At the harmonic transition-state theory on rev-vdW-DF2 level, Rh(CH₂CHCH₂)₃* + H* → Rh(CH₂CHCH₂)₂* + CH₃CHCH₂* on Rh(100) (remark: this method missed its lab check on barriers; the saddle is only one stage's, and another may be higher; the barrier may be far too high, as the path may not begin at the reactant's lowest pose; the path may not begin at the reactant's pose; DFT didn't follow the whole path; the saddle is mainly another motion than the bond's breaking) shows a common logarithm of the rate constant of the back reaction in s⁻¹ per site, at 300 °C and unit coverages of 0.3.